r²SCAN predicts that trigonal Tl3ClBr2 (P-3m1) (remark: doubtful) has a conduction-band effective mass of 0.33 m_e.
r²SCAN predicts that tetragonal Al3CuP2Se2 (P-4m2) has a conduction-band effective mass of 0.41 m_e.
r²SCAN predicts that rhombohedral HgCN2 (R-3m) has a conduction-band effective mass of 0.48 m_e.
GGA-PBEsol gives Li2TeF6 (P-31m) (remark: doubtful) a conduction-band effective mass of 1.37 m_e.
GGA-PBEsol gives Mg4STe3 (Cm) a conduction-band effective mass of 0.20 m_e.
rMGGAC gives rhombohedral ZnB2GeO6 (R-3) a conduction-band effective mass of 0.59 m_e.
LDA predicts that monoclinic copper indium aluminum oxide Cu2InAlO4 (P2/m) has a conduction-band effective mass of 0.59 m_e.
WC gives rhombohedral CaNaSeCl (R3m) a conduction-band effective mass of 0.33 m_e.
r2SCAN+rVV10 predicts that orthorhombic zinc tin oxide ZnSn3O4 (Pmm2) has a conduction-band effective mass of 0.46 m_e.
LDA gives monoclinic SnCdGeO5 (C2/c) a conduction-band effective mass of 0.24 m_e.
r2SCAN-L predicts that triclinic ScInAu2Se3S (P1) has a conduction-band effective mass of 0.57 m_e.
HSE predicts that Mg4SO3 (Amm2) has a conduction-band effective mass of 0.34 m_e.
GGA-PBEsol gives orthorhombic Mg3CdSeTe3 (Amm2) a conduction-band effective mass of 0.15 m_e.
TASK gives monoclinic CaSrBaB2O6 (Cm) a conduction-band effective mass of 0.78 m_e.
r2SCAN+D3(BJ) gives Hf2ZrS4Se2 (P3m1) a conduction-band effective mass of 0.61 m_e.
HSE gives orthorhombic K4Br2IClF4 (Amm2) a conduction-band effective mass of 1.13 m_e.
GGA-PBEsol gives monoclinic TaMg4PN6 (Cm) (remark: doubtful) a conduction-band effective mass of 0.89 m_e.
r2SCAN+D3(BJ) gives monoclinic Ga2InTe2Se (Cm) a conduction-band effective mass of 0.22 m_e.
r²SCAN gives rhombohedral BeMg3Se2Te2 (R3m) a conduction-band effective mass of 0.22 m_e.
SG4 gives orthorhombic calcium tin selenide CaSn2Se3 (Immm) a conduction-band effective mass of 0.16 m_e.
GGA-PBEsol gives rhombohedral Na3PSe3S (R3m) a conduction-band effective mass of 0.55 m_e.
TM predicts that BaAl2ZrO6 (P-3m1) has a conduction-band effective mass of 1.67 m_e.
mBJ predicts that orthorhombic Ca2GeO4 (Pbam) has a conduction-band effective mass of 0.54 m_e.
vdW-DF-cx predicts that monoclinic HfH2SeS (C2/m) has a conduction-band effective mass of 0.47 m_e.
TM gives tetragonal SnMg2GeAs4 (I-4) a conduction-band effective mass of 0.09 m_e.
r²SCAN predicts that orthorhombic AuYSSe (Cmm2) has a conduction-band effective mass of 0.24 m_e.
HSEsol gives Mg2Zn2Se3Te (Cm) a conduction-band effective mass of 0.15 m_e.
GGA-PBEsol gives monoclinic Ga5P4Sb (Cm) a conduction-band effective mass of 0.25 m_e.
r²SCAN gives MgCd4O5 (I-4) a conduction-band effective mass of 0.15 m_e.
MS2 gives hexagonal rubidium sodium sulfide RbNaS (P-6m2) a conduction-band effective mass of 0.32 m_e.
rVV10 predicts that monoclinic AsSI (C2/m) (remark: doubtful) has a conduction-band effective mass of 0.23 m_e.
GGA-PBEsol gives monoclinic Zn4S3Te (Cm) a conduction-band effective mass of 0.15 m_e.